Q: What does DFT (PBEsol) give for CTi2 (space group P-3m1) (remark: without LO-TO splitting)?
A: The top zone-centre optical mode is 639 cm⁻¹.

Task: estimate the HSE12s+SOC result for Pt3Rh (space group Pm-3m) (remark: without LO-TO splitting).
Answer: top zone-centre optical mode 209 cm⁻¹

Q: What does DFT (r2SCAN) give for BrInO4Sb2 (space group P4/mmm) (remark: without LO-TO splitting)?
A: The top zone-centre optical mode is 567 cm⁻¹.

Q: What does DFT (PBEsol) give for CaO6SiTe (space group P-6c2) (+4.5% strain along the [0001] axis, no transverse cell relaxation) (remark: without LO-TO splitting)?
A: The top zone-centre optical mode is 789 cm⁻¹.

Task: estimate the r²SCAN+D3(BJ) result for S4Se6Sn3Ti2 (space group P3m1) (keeping the Hf2Sn3S4Se6 lattice) (remark: without LO-TO splitting).
Answer: top zone-centre optical mode 333 cm⁻¹

Q: What does MACE-MPA-0 (machine-learned potential) give for GaHf4N2Sn (space group P-6m2) (remark: without LO-TO splitting)?
A: The top zone-centre optical mode is 332 cm⁻¹.

Task: estimate the DFT (r2SCAN) result for AuCuS (space group Cmcm) (remark: without LO-TO splitting).
Answer: top zone-centre optical mode 348 cm⁻¹

Task: estimate the SevenNet-l3i5 (machine-learned potential) result for AuPdZr4 (space group Cmmm) (remark: without LO-TO splitting).
Answer: top zone-centre optical mode 182 cm⁻¹

Q: What does DFT (PBEsol) give for CsSiO6I (space group P312) (remark: without LO-TO splitting)?
A: The top zone-centre optical mode is 744 cm⁻¹.

Task: estimate the MACE-MPA-0 (machine-learned potential) result for AgO2Sr (space group P4/mmm) (remark: without LO-TO splitting).
Answer: top zone-centre optical mode 498 cm⁻¹

Task: estimate the r²SCAN+D3(BJ) result for B2PAs (space group I-42d) (-4.5% uniaxial strain along [110]) (remark: without LO-TO splitting).
Answer: top zone-centre optical mode 838 cm⁻¹

Task: estimate the DFT (r2SCAN) result for ordered Sc0.5Ga0.5N (space group Amm2) (remark: without LO-TO splitting).
Answer: top zone-centre optical mode 696 cm⁻¹

Q: What does DFT (r2SCAN) give for Pb7Se8Sn (space group Fm-3m) (remark: without LO-TO splitting)?
A: The top zone-centre optical mode is 146 cm⁻¹.

Task: estimate the hybrid DFT (HSE06) result for NaPRb2 (space group P63/mmc) (ε_biax = +0.75% in the (0001) plane) (remark: without LO-TO splitting).
Answer: top zone-centre optical mode 175 cm⁻¹

Q: What does optB88-vdW give for IrN2 (space group Pnnm) (remark: without LO-TO splitting)?
A: The top zone-centre optical mode is 862 cm⁻¹.

Task: estimate the DFT (PBEsol) result for AuRbS (space group Cmcm) (keeping the KAuS lattice) (remark: without LO-TO splitting).
Answer: top zone-centre optical mode 342 cm⁻¹

Task: estimate the PET-OMat-S (machine-learned potential) result for Cu2GeLaSi (space group I4mm) (remark: without LO-TO splitting).
Answer: top zone-centre optical mode 315 cm⁻¹

Task: estimate the DFT (r2SCAN) result for Pb7S5SeTe (space group R3m) (remark: without LO-TO splitting).
Answer: top zone-centre optical mode 229 cm⁻¹

Q: What does hybrid DFT (HSE06) give for PdAgO2 (space group Pmmm) (-2% biaxial strain in the (001) plane) (remark: without LO-TO splitting)?
A: The top zone-centre optical mode is 560 cm⁻¹.

Q: What does HSEsol give for GaV2 (space group I4/mmm) (remark: without LO-TO splitting)?
A: The top zone-centre optical mode is 311 cm⁻¹.

Q: What does hybrid DFT (HSE06) give for AgInSn2 (space group P4/mmm) (+6.75% [100]/[001] shear strain) (remark: without LO-TO splitting)?
A: The top zone-centre optical mode is 109 cm⁻¹.

Q: What does HSE06+D3(BJ) give for LaFClI (space group R3m) (remark: without LO-TO splitting)?
A: The top zone-centre optical mode is 313 cm⁻¹.

Q: What does DFT (PBEsol) give for PbTe2 (space group I4/mcm) (+4.5% [110]/[001] shear strain) (remark: without LO-TO splitting)?
A: The top zone-centre optical mode is 167 cm⁻¹.

Task: estimate the DFT (PBEsol) result for Al6ScY2 (space group P6/mmm) (remark: without LO-TO splitting).
Answer: top zone-centre optical mode 405 cm⁻¹